HSE06 gives Cs2K2Na4Te3Se (Pm) an alloy formation enthalpy from the P21/m parent compounds CsKNa₂Te₂ and CsKNa₂Se₂ of 10.05 meV atom⁻¹.
B1WC predicts that CsKNa₂TeSe (No. 6) (remark: doubtful: it includes the strain energy of another functional's geometry) has an alloy formation enthalpy from the P21/m parent compounds CsKNa₂Te₂ and CsKNa₂Se₂ of 9.223 meV atom⁻¹.